DFT (r2SCAN) run on Pt₄AsS₇ (space group P2/m, no. 10) finished: formation enthalpy = -0.44 eV/atom
DFT (PBEsol) run on Y₆BeI₁₂ (space group R3̄, no. 148) finished: formation enthalpy = -1.20 eV/atom
DFT (r2SCAN) run on CeHf7O16 (space group P-1) finished: formation enthalpy = -3.76 eV/atom
DFT (r2SCAN) run on V3AlC2 (space group P63/mmc) finished: formation enthalpy = -0.61 eV/atom
revTPSS run on Ho₂Sc₃Se₂S₄ (space group C2/m, no. 12) finished: formation enthalpy = -2.02 eV/atom
DFT (r2SCAN) run on LaPt (space group Cmcm) finished: formation enthalpy = -1.27 eV/atom [expt.: formation enthalpy -199 kJ/mol, or -1.03 eV/atom (298 K, high temperature calorimetry)]
DFT (r2SCAN) run on Ca2GaON (space group P4/nmm) finished: formation enthalpy = -1.79 eV/atom
DFT (r2SCAN) run on SrCdO₂ (space group R3̄m, no. 166) finished: formation enthalpy = -1.95 eV/atom
hybrid DFT (HSE06) run on CuBe₁₈BSe₂₀ (space group I4̄2m, no. 121) finished: formation enthalpy = -0.86 eV/atom
r2SCAN+U run on Au3Cr11O18 (space group P-1) finished: formation enthalpy = -1.97 eV/atom
r2SCAN+rVV10 run on MgHBr (space group C2/m, no. 12) finished: formation enthalpy = -0.92 eV/atom
r2SCAN+rVV10 run on GaHfNBr (space group Pmmn, no. 59) finished: formation enthalpy = -1.27 eV/atom